[PBEsol] ZnSiCS (11-20) (R3m), 9.9 Å thin film: surface energy σ = 0.91 J/m^2